Computed values

Compound  Space group  Method  Result
rhombohedral Cu4KAs2  R-3m, no. 166  r²SCAN  Drude plasma frequency for E ∥ a 4.82 eV; plasma frequency ωp along b 4.82 eV; intraband plasma frequency for c-axis polarisation 0.43 eV
tetragonal SnTlY  I4_1/amd, no. 141  r2SCAN+rVV10  Drude plasma frequency for E ∥ a 4.33 eV; plasma frequency ωp along b 4.33 eV; intraband plasma frequency for c-axis polarisation 3.34 eV; largest plasma energy ħω_p along any direction 4.33 eV
tetragonal SnAgTe2  P4/mmm, no. 123  r2SCAN+rVV10  Drude plasma frequency for E ∥ a 4.55 eV; plasma frequency ωp along b 4.55 eV; intraband plasma frequency for c-axis polarisation 5.72 eV; largest plasma energy ħω_p along any direction 5.72 eV
BiPdSe  P213  r2SCAN+rVV10  Drude plasma frequency for E ∥ a 2.90 eV; plasma frequency ωp along b 2.90 eV; intraband plasma frequency for c-axis polarisation 2.90 eV; largest plasma energy ħω_p along any direction 2.90 eV